First-principles data

Ba2PtNi (R3m), neutral Ba vacancy (site 2 of 2), 28-atom cell, from the pure elements / DFT (PBEsol) / defect formation enthalpy ΔH_f 2.30 eV
PdLi2TeO6 (R3), neutral vacant Pd site (VPd), 40-site supercell, all Δμ = 0 relative to the elemental phases / DFT (PBEsol) / defect formation enthalpy ΔH_f 6.66 eV
NiPt2Cs2Se4 (Fmmm), neutral vacant Ni site (VNi), 36-site supercell, all Δμ = 0 relative to the elemental phases / hybrid DFT (HSE06) (remark: doubtful: it includes the strain energy of another functional's geometry) / defect formation enthalpy ΔH_f 2.51 eV
TaNbMoMn (F-43m), neutral Mn vacancy, 32-atom cell, from the pure elements / optPBE-vdW / defect formation enthalpy ΔH_f 2.84 eV
AlInMgO4 (Cm), neutral vacant O site (VO) (next to 1 Al, 1 In and 2 Mg), 28-site supercell, all Δμ = 0 relative to the elemental phases / DFT (PBEsol) / defect formation enthalpy ΔH_f 4.56 eV
Zn8SSe7 (R3m), neutral S-on-Se antisite (SSe) (site 7 of 7), 48-site supercell, all Δμ = 0 relative to the elemental phases / r²SCAN+D3(BJ)-ATM / defect formation enthalpy ΔH_f -0.35 eV
Ga3N2P (I-4m2), neutral vacant Ga site (VGa) (next to 4 N), 30-site supercell, all Δμ = 0 relative to the elemental phases / PBEsol+D3 (remark: doubtful: it includes the strain energy of another functional's geometry) / defect formation enthalpy ΔH_f 5.06 eV
OsV (Pm-3m), neutral vacant vanadium site (Va_V), Os-rich case, periodic cell with 32 atoms / DFT (r2SCAN) / defect formation enthalpy ΔH_f 0.75 eV
Ni3Ca2P4 (P-4m2), neutral vacant Ca site (VCa), 36-site supercell, all Δμ = 0 relative to the elemental phases / hybrid DFT (HSE06) (remark: doubtful: it includes the strain energy of another functional's geometry) / defect formation enthalpy ΔH_f 4.00 eV
ZnCd5Se6 (P3m1), neutral vacant Se site (VSe) (site 6 of 6), 36-site supercell, all Δμ = 0 relative to the elemental phases / DFT (PBEsol) / defect formation enthalpy ΔH_f 2.86 eV
NbTaTi2C4 (R-3m), neutral vacant Ti site (VTi), 32-site supercell, all Δμ = 0 relative to the elemental phases / DFT (PBEsol) / defect formation enthalpy ΔH_f 7.08 eV
AlIn2Zr (I4/mmm), neutral Al self-interstitial (Al_i), 36-site supercell, all Δμ = 0 relative to the elemental phases / r²SCAN+SOC (remark: doubtful: it includes the strain energy of another functional's geometry) / defect formation enthalpy ΔH_f 1.78 eV
zinc orthotitanate (Fd-3m), neutral vacant Ti site (VTi), 28-site supercell, all Δμ = 0 relative to the elemental phases / DFT (PBEsol) / defect formation enthalpy ΔH_f 13.62 eV
In3MoZr4 (P4/mmm), neutral Mo-on-Zr antisite (MoZr) (12-fold site), 32-site supercell, all Δμ = 0 relative to the elemental phases / hybrid DFT (HSE06) (remark: doubtful: it includes the strain energy of another functional's geometry) / defect formation enthalpy ΔH_f 2.24 eV
Sb6S2Se4Te3 (P1), neutral Se vacancy (site 1 of 4), 30-atom cell, from the pure elements / SevenNet-l3i5+D3(BJ) (machine-learned potential) (remark: doubtful: it relaxed to a cell whose proportions differ from the given one's by over 8%) / defect formation enthalpy ΔH_f 1.34 eV
SnTa3 (P4/mmm), neutral Ta-on-Sn antisite (TaSn), Ta-rich case, periodic cell with 32 atoms / rVV10 (remark: doubtful: it includes the strain energy of another functional's geometry) / defect formation enthalpy ΔH_f 0.20 eV
Zr2HfB6 (P-31m), neutral vacant B site (VB), 27-site supercell, all Δμ = 0 relative to the elemental phases / DFT (r2SCAN) / defect formation enthalpy ΔH_f 3.55 eV
La2AuSb4 (P-4m2), neutral Au vacancy, 28-atom cell, from the pure elements / rSCAN (remark: doubtful: it includes the strain energy of another functional's geometry) / defect formation enthalpy ΔH_f 1.11 eV
AlGaCa2 (Cmcm), neutral Ga-on-Al antisite (GaAl), 32-site supercell, all Δμ = 0 relative to the elemental phases / AM05 (remark: doubtful: it includes the strain energy of another functional's geometry) / defect formation enthalpy ΔH_f -0.28 eV
Nb3TaHf2N6 (P3m1), neutral vacant N site (VN) (site 3 of 6), 48-site supercell, all Δμ = 0 relative to the elemental phases / DFT (PBEsol) / defect formation enthalpy ΔH_f 3.19 eV
CdZn7S6Se2 (P1), neutral S vacancy (site 1 of 6), 32-atom cell, from the pure elements / DFT (PBEsol) / defect formation enthalpy ΔH_f 3.10 eV
LiAl5O8 (P4332), neutral O interstitial, 56-atom cell, from the pure elements / hybrid DFT (HSE06) (remark: doubtful: it includes the strain energy of another functional's geometry) / defect formation enthalpy ΔH_f 3.11 eV
Hf2CN (R3m), neutral vacant Hf site (VHf) (next to 1 C and 3 N), 28-site supercell, all Δμ = 0 relative to the elemental phases / MACE-MPA-0 (machine-learned potential) / defect formation enthalpy ΔH_f 2.71 eV
RhCoP (P4/nmm), neutral Co vacancy, 24-atom cell, from the pure elements / DFT (PBEsol) / defect formation enthalpy ΔH_f 1.01 eV
TeP2O6F2 (P-3), neutral vacant F site (VF), 33-site supercell, all Δμ = 0 relative to the elemental phases / SevenNet-0+D3(BJ) (machine-learned potential) / defect formation enthalpy ΔH_f 3.50 eV
Ga2Pd2SrBa (P-3m1), neutral vacant Ga site (VGa), 24-site supercell, all Δμ = 0 relative to the elemental phases / DFT (PBEsol) / defect formation enthalpy ΔH_f 1.22 eV
PdZrMg (P31m), neutral vacant Pd site (VPd) (6-fold site), 27-site supercell, all Δμ = 0 relative to the elemental phases / mBEEF (remark: doubtful: it includes the strain energy of another functional's geometry) / defect formation enthalpy ΔH_f 1.70 eV
Al4Zn4Mg5 (P-1), neutral Zn-on-Mg antisite (ZnMg) (4-fold site), 26-site supercell, all Δμ = 0 relative to the elemental phases / hybrid DFT (HSE06) (remark: doubtful: it includes the strain energy of another functional's geometry) / defect formation enthalpy ΔH_f -0.12 eV
Sb4Te2Se (C2/m), neutral vacant Sb site (VSb) (site 4 of 4), 42-site supercell, all Δμ = 0 relative to the elemental phases / r²SCAN+D4 (remark: doubtful: it includes the strain energy of another functional's geometry) / defect formation enthalpy ΔH_f 1.39 eV
ZnCd7S6Se2 (P3m1), neutral vacant S site (VS) (site 6 of 6), 48-site supercell, all Δμ = 0 relative to the elemental phases / DFT (r2SCAN) / defect formation enthalpy ΔH_f 3.10 eV
Al4Cu2Co (R-3m), neutral Al-on-Cu antisite (AlCu), 28-site supercell, all Δμ = 0 relative to the elemental phases / DFT (PBEsol) / defect formation enthalpy ΔH_f 0.41 eV
ZnAg11Ca (P-1), neutral vacant Ag site (VAg) (next to 9 Ag, 2 Ca and 1 Zn), 26-site supercell, all Δμ = 0 relative to the elemental phases / PET-OMAD-S (machine-learned potential) / defect formation enthalpy ΔH_f 0.93 eV